Simulation summary

r2SCAN gives interstitial As in diamond cubic Si (Fd-3m) (charge +1) (remark: such values missed their lab check; one k-point can split like atoms by about 0.3 eV; the frozen core may make Si's shifts 10 to 20% too large) an initial-state Si 2p core-level binding-energy shift relative to the perfect crystal, averaged over 2 atoms 3.6 Å from the defect center of 0.30 eV, an initial-state Si 2p core-level binding-energy shift relative to the perfect crystal, averaged over 2 atoms 3.8 Å from the defect center of 0.25 eV, a Si 2p binding energy shift from the defect-free crystal in the initial-state approximation, for one atom 4.0 Å from the defect centre (lower value of 2 site types at this distance) of 0.27 eV, an initial-state chemical shift of the silicon 2p binding energy, referenced to the perfect lattice, for the atom with the higher value of 2 distinct kinds lying 4.0 Å from the centre of the defect of 0.50 eV, an initial-state Si 2p core-level binding-energy shift relative to the perfect crystal, averaged over 2 atoms 4.1 Å from the defect center of 0.42 eV and an initial-state chemical shift of the silicon 2p binding energy for one atom 4.8 Å from the centre of the defect, referenced to the perfect lattice of 0.43 eV.
B2GP-PLYP-D3(BJ)//ωB97X-D3(BJ) gives the gas-phase electron-impact dissociative ionization e + RuCl3(NH2) → RuCl2(NH2)⁺ + Cl + 2e (remark: not checked against measurements; spin-contaminated) a minimum energy thermochemically required for the reaction at 0 K of 11.50 eV.